Calculated properties

Q: What does HISS give for a (100)-oriented surface of tetragonal ordered Sr0.8Ca0.2S in #139 (6.3 Å film)?
A: The valence band maximum below the vacuum level is 4.60 eV.

Q: What does rMS-RPBEl give for a (010)-oriented surface of monoclinic Ba2NiB2O6 in #12 (7.9 Å film)?
A: The valence band maximum below the vacuum level is 4.70 eV.

Q: What does DFT-LDA give for a (001)-oriented surface of tetragonal Ba2GeO4 in #139 (19.4 Å film)?
A: The valence band maximum below the vacuum level is 3.34 eV.

Task: estimate the DFT (PBEsol) result for a (100)-oriented surface of tetragonal CdZn2STe2 in #119 (8.4 Å film).
Answer: valence band maximum below the vacuum level 5.13 eV

Task: estimate the vdW-DF2 result for the (11-20) surface of ZnInPS in R3m (16.0 Å film).
Answer: valence band maximum below the vacuum level 5.70 eV

Task: estimate the DFT (r2SCAN) result for the (11-20) surface of Cd4HgS2Se3 in R3m (8.5 Å film).
Answer: valence band maximum below the vacuum level 5.96 eV

Task: estimate the SCAN result for the (10-10) surface of CsH in P63/mmc (18.6 Å film).
Answer: valence band maximum below the vacuum level 2.30 eV

Q: What does DFT-LDA give for a (001)-oriented surface of monoclinic AgBS2 in #4 (14.2 Å film)?
A: The valence band maximum below the vacuum level is 5.69 eV.

Q: What does DFT (r2SCAN) give for a (001)-oriented surface of monoclinic ZrF4 (zirconium fluoride) in #14 (7.7 Å film)?
A: The valence band maximum below the vacuum level is 10.63 eV.

Task: estimate the DFT (PBEsol) result for the (110) surface of BaScAgS2Se in Cmcm (7.7 Å film).
Answer: valence band maximum below the vacuum level 4.57 eV

Task: estimate the TASK result for a (11-20)-oriented surface of trigonal MgAcReO6 (magnesium actinium rhenium oxide) in #149 (7.9 Å film).
Answer: valence band maximum below the vacuum level 6.40 eV

Q: What does hybrid DFT (HSE06) give for a (010)-oriented surface of monoclinic NiWO4 (16.9 Å film) (remark: not the ground state)?
A: The valence band maximum below the vacuum level is 9.11 eV.

Q: What does hybrid DFT (HSE06) give for a (11-20)-oriented surface of trigonal WTi2SiC4 in #156 (6.5 Å film) (remark: doubtful: this k-mesh is coarse for a metal)?
A: The valence band maximum below the vacuum level is 4.09 eV.

Q: What does HISS give for a (11-20)-oriented surface of trigonal TlNiGaF6 (thallium nickel gallium fluoride) in #149 (5.2 Å film)?
A: The valence band maximum below the vacuum level is 8.18 eV.

Q: What does DFT (r2SCAN) give for a (001)-oriented surface of tetragonal GeTe in #83 (9.9 Å film)?
A: The valence band maximum below the vacuum level is 5.16 eV.

Q: What does DFT (PBEsol) give for a (100)-oriented surface of orthorhombic Cu2GeSSe2 in #36 (11.5 Å film)?
A: The valence band maximum below the vacuum level is 4.76 eV.

Q: What does DFT (r2SCAN) give for a (100)-oriented surface of orthorhombic Ag2SiS3 in #36 (5.7 Å film)?
A: The valence band maximum below the vacuum level is 5.97 eV.

Q: What does r²SCAN+rVV10 give for a (110)-oriented surface of tetragonal Ta2Co2AlSb (tantalum cobalt aluminum antimonide) in #122 (10.2 Å film)?
A: The valence band maximum below the vacuum level is 4.42 eV.

Task: estimate the r²SCAN+D3(BJ) result for a (010)-oriented surface of orthorhombic ordered MgS0.2Se0.8 in #71 (10.8 Å film).
Answer: valence band maximum below the vacuum level 5.48 eV

Task: estimate the mTASK result for the (010) surface of Cs2PdS2 in Immm (18.4 Å film).
Answer: valence band maximum below the vacuum level 3.35 eV

Q: What does OFR2 give for a (100)-oriented surface of orthorhombic ZnAlNO in #29 (11.0 Å film)?
A: The valence band maximum below the vacuum level is 5.42 eV.

Task: estimate the DFT (r2SCAN) result for a (001) film of KMnO4 (about 11 Å thick).
Answer: valence band maximum below the vacuum level 7.87 eV

Q: What does DFT-LDA give for a two-dimensional structure of Sb6SeTe8?
A: The valence band maximum below the vacuum level is 5.25 eV.

Task: estimate the rVV10 result for a two-dimensional structure of monoclinic Hf2Sn2PtSe10 (hafnium tin platinum selenide) in #8 (1 layer).
Answer: valence band maximum below the vacuum level 5.82 eV